crystal & symmetry & case & method & remark & result \\
\hline
wurtzite AlN with Mg on 16.7% of the cation sites and Ge on 16.7% of the cation sites & - & stress-free, one quasi-random Al32Mg8Ge8N48 cell & r²SCAN & not checked against measurements & cell parameter a 3.151 Å; unit-cell parameter c 5.055 Å \\
bare Ru(0001) slab & - & O atom (in C5H7CuO2; bonded to C and Cu) of the adsorbed product of the step Cu(acac)2 → Cu(acac)* + acac*, θ = 0.99 nm⁻² & r2SCAN+rVV10 & the product may have lower forms & O–C bond length 1.26 Å; O–Cu bond length 1.90 Å; vertical position with respect to the top non-H surface atom prior to adsorption 3.2 Å \\
Ge-doped, O-deficient polar orthorhombic Pca2_1 ZrO2 with Ge on 3.12% of cation sites and uncompensated vacancies on 1.56% of O sites & - & stress-free, single Zr31GeO63 special quasirandom structure, collective polarization reversal through the nonpolar tetragonal intermediate & r2SCAN+rVV10 & this method missed its lab check; real films switch at far lower fields & theoretical intrinsic coercivity from the steepest slope of the polarization-reversal path, forward 11.1 MV/cm; theoretical intrinsic coercivity from the steepest slope of the polarization-reversal path, backward 5.9 MV/cm \\
the aqueous cleavage of the Si-Si bond of Si(SiH3)(OH)2-SiH3 (a cluster model of silicon) by HF with H3O⁺ & - & 3 further explicit waters, etchant at 1 mol/L, its parts already together, associative path & LC-ωPBE-D3(BJ)/SMD//B3LYP-D4 & this method missed its lab check & complexation free energy at 25 °C (reactant complex minus separated reactants) 22.9 kJ/mol; ΔG_TS1 referenced to the separate reactants (Si–F bond making and H transfer, T = 25 °C) 83.3 kJ/mol; free energy of the adduct intermediate relative to the isolated reactants at 25 °C 75.4 kJ/mol; Gibbs free energy of TS2 (Si–Si cleavage with 2 H transfers) relative to the separated reactants at 25 °C 111.2 kJ/mol; Gibbs free energy change from the separated reactants to the product complex at 25 °C -91.6 kJ/mol \\
amorphous mixed oxide of indium, gallium and zinc in the atomic proportions 2:1:2 & - & O atom (bonded to 2 In, 1 Ga and 1 Zn at 1.87 to 2.26 Å), pristine, quenched model 3 & r²SCAN & such values missed their lab check; a learned potential made the glass & ¹⁷O quadrupolar coupling constant C_Q 2.98 MHz; electric-field-gradient (EFG) asymmetry η 0.85 \\
a-SiO2 (4.1 OH/nm²) & - & cell's unreacted O-H bonds (4, held in place) around the step O-H* + SiHCl3 → O-SiHCl2* + HCl, 1.5 nm² surface cell & PBEsol Born charges & not checked against measurements; one small patch, and a learned potential made the glass; rough, from few k-points & total IR intensity of their stretching modes before the reaction step (electric field normal to the surface) 34 km/mol \\
fluorinated m-ZrO2(-111) with 18.0 F/nm² & - & reaction Zr* + 4 F* + 2 SiH4(g) → Zr vacancy + ZrH2F2(g) + 2 SiH3F(g) at a top Zr atom (originally bonded to already come out onto the surface, 6.4 Å from its site, and has 6 F), rebuilt surface structure, A_cell = 1.33 nm² & HSE06-D3(BJ)//r2SCAN+rVV10 & r2SCAN+rVV10 missed its lab check on which materials etch; the surface has many rebuilt forms, and lower ones may exist; the surface is metastable, as it has a lower form & overall ΔE per removed atom 4.72 eV \\
thermal ALD of WSi2 on the Si-terminated (112) face of WSi2 in its tetragonal structure (WBr5 pulse then Si3H8 pulse) & - & doses: 10 Pa for 2 s then 100 Pa for 10 s, with 5 s purges & a mean-field microkinetic model on rev-vdW-DF2 (worse than guessing on published processes) & this model missed its lab check; growth from the precursor alone may be false; some by-products' volatility is assumed; whether it grows is reversed if a metal atom can join or leave the film with one halogen; saturation is unsure, as dense layers rebuild the surface; rests on which adsorbates are assumed to crowd each other; by-products leave only because the model's crowding weakens their binding; a dose's limit may be the assumed depth at some temperatures & maximum ALD window temperature in a 50–400 °C scan 400 °C \\
Cu(111) (clean surface) & - & tricarbonyl(2,3-dimethylbutadiene)ruthenium adsorbed on a full inhibitor layer of acetylacetone (enol) (bound by Hacac → C5H7O2* + ½ H2; 2.7 per nm²), less one molecule per cell,, surface cell area 1.48 nm² & rev-vdW-DF2//r2SCAN+rVV10 & not checked against measurements; the inhibitors move aside, over an unknown barrier & non-dissociative adsorption energy (negative if bound) -0.81 eV \\
La2NiGa10 & I4/mmm, No. 139 & r2SCAN lattice parameters and atomic positions & GGA-PBEsol & - & resistivity–mean free path product for transport along a, constant-λ approximation 21.8 ×10⁻¹⁶ Ω m²; ρ₀λ product along c (constant mean free path approximation) 54.2 ×10⁻¹⁶ Ω m²; constant-mean-free-path ρλ (harmonic mean over the three principal axes) 27.3 ×10⁻¹⁶ Ω m² \\
the reaction CH3CH2CHC* → CH2CH2CHC* + H* on Ir(211) & - & - & rev-vdW-DF2 & not checked against measurements & reaction energy with each species adsorbed separately -0.40 eV \\
the aqueous cleavage of the Ge-Ge bond of GeH(SiH3)2-GeH3 (a cluster model of SiGe) by HF & - & 3 further explicit waters, etchant at 1 mol/L, direct path with no adduct & r2SCAN-D4/SMD//B3LYP-D4 & this method missed its lab check & complexation free energy at 25 °C (reactant complex minus separated reactants) 28.6 kJ/mol; Gibbs energy at 25 °C of the activated complex (forming Ge···F, breaking Ge···Ge, transfer of 4 H) minus that of the isolated reactants 164.6 kJ/mol; Gibbs free energy change from the separated reactants to the product complex at 25 °C 54.4 kJ/mol \\
oxygen vacancy (V_O) close to the interface between amorphous HfO2 and amorphous InGaZn4O7 & - & d = 0.2 Å from interface 1 into a-HfO2, first shell 2 Hf / 1 Zn & HISS & one site in one model; one charge is only metastable; the defect moves or rebonds away from this site; a lower structure may be missing; the same calculation in HSE06 missed its lab check & defect level (+2/0) above EV of a-InGaZn4O7 5.21 eV \\
surface dissociation of adsorbed N2 to 2 adsorbed N atoms on the aluminum-terminated (100) facet of RuAl & - & - & harmonic transition-state theory on r2SCAN+rVV10//rev-vdW-DF2 & the same calculation in rev-vdW-DF2 missed its lab check on barriers & lg(k_fwd/s⁻¹) at 200 °C 2.0; lg(k_fwd/s⁻¹) at 300 °C 4.0; lg(k_fwd/s⁻¹) at 400 °C 5.4; lg(k_rev/s⁻¹) at 300 °C, site-normalised, unit coverages -0.2; log10 of the probability of reaction per surface impingement from the gas at 300 °C -7.1 \\
Ga in place of one Mo atom 1.4 Å below the Mo(100) surface & - & - & rev-vdW-DF2 & this method missed its lab check on pure metals & formation energy of substitutional Ga at the Mo site relative to GaH3(g) − 3/2 H2(g) and Mo(s) -1.12 eV \\
6-atom Ni cluster on the bare MgO(100) surface & - & adsorbed without reacting with the surface & rev-vdW-DF2 & the same calculation in r2SCAN+rVV10 missed its lab check; the flat form isn't level & energy of the heaped or upright form less the flat-lying form -1.47 eV \\
beta-silicon nitride & - & phosphorus at the silicon position adjacent to a hydrogen interstitial defect, charge -1, spin 1/2, about C1 symmetry, nucleus: N with 2 Si at 1.65 to 1.66 Å, 2.51 Å from the atom with the most spin & r2SCAN on HSE06 geometries & this charge is never the stable one & ¹⁴N nuclear quadrupole coupling constant -1.21 MHz; Voronoi atomic spin population ρ 0.099 electrons \\
amorphous InGaZnO4 (cooled at 270 K/ps) & - & In atom (bonded to 6 O at 2.04 to 2.56 Å), defect-free, quenched sample 2 & r²SCAN & such values missed their lab check, which had only other elements; a learned potential made the glass & QCC C_Q for In-115 -338 MHz; electric-field-gradient (EFG) asymmetry η 0.43 \\
Li2CdGe & Fm-3m & r2SCAN structure & r2SCAN + Boltzmann transport with a constant mean free path & this method missed its lab check; the lattice has imaginary phonons at 295 K in one or more functionals; the mean Hall coefficient's sign depends on the scattering that is assumed; the bands' parts of the mean Hall coefficient nearly cancel, so unequal scattering could change even its sign & ordinary Hall effect (OHE) coefficient at 295 K (weak field, negative for electrons) 1.05 ×10⁻¹⁰ m³/C \\
isolated neutral N–Cl atom pair & - & lowest electronic state found, positive when Cl carries the partial positive charge & scalar-relativistic r2SCAN & - & dipole moment at a separation of 0.8 Å 0.19 D; dipole moment at a separation of 0.9 Å 0.64 D; dipole moment at a separation of 1 Å 1.13 D; dipole moment at a separation of 1.1 Å 1.52 D; dipole moment at a separation of 1.2 Å 1.77 D; dipole moment at a separation of 1.3 Å 1.83 D \\
Ga dangling bond (backed by three N) with added F near the interface of SiO2 on the polar faces of Al0.25Ga0.75N & - & cation-polar (0001) Al0.25Ga0.75N/SiO2 interface #1, site 0.5 Å into Al0.25Ga0.75N & HISS & one site in one model; the site was built around H, so may be tight; a lower structure may be missing; the passivant doesn't stay bonded at the defect; the defect moves or rebonds away from this site; not checked against measurements & passivation energy referenced to molecular F2 (negative = exothermic, EF at mid-gap of Al0.25Ga0.75N) -4.42 eV; passivation reaction energy (negative if exothermic) from HF, releasing 1/2 H2 (Fermi level at mid-gap of Al0.25Ga0.75N) -1.38 eV \\
5-atom Ru cluster on the bare TaC(100) surface & - & lowest-energy 3D or upright configuration & r2SCAN+rVV10 & - & shortest Ru-Ru distance in the cluster 2.47 Å; closest contact with a surface C atom 1.95 Å; Q_Bader of the cluster -0.87 e; net Hirshfeld spin moment of the cluster 3.7 Bohr magnetons; energy to detach the cluster from the support with its shape held frozen (positive if bound) 14.22 eV \\
the reaction NiO(EtCp)* → Ni(EtCp)* + O* on Ni(111) & - & - & rev-vdW-DF2 & - & nickel-oxygen distance in the activated complex (bond being broken) 2.38 Å; magnitude of the imaginary vibrational wavenumber at the saddle point, slab kept rigid 80 cm⁻¹; net atomic Bader charges summed over the adsorbate in the transition state -0.58 e; zero-point energy correction to the forward activation energy -0.01 eV \\
gaseous AsOCl3 & - & name: trichlorooxoarsenic & PBE0-D3(BJ)//ωB97X-D3(BJ) & not checked against measurements & vertical ionisation energy (VIE) 11.19 eV; first adiabatic ionization energy 10.50 eV; E(neutral) − E(anion) with both at the neutral equilibrium geometry 1.55 eV; adiabatic electron affinity (EA_a) 2.89 eV; vertical electron detachment energy of the anion 4.17 eV \\